Task: estimate the HSE06+D3(BJ) result for 2H-niobium disulfide (biaxially strained by +2.4% in the (0001) plane, cell otherwise fixed).
Answer: lowest Γ-point phonon frequency excluding acoustic modes (imaginary reported as negative) 42.55 1/cm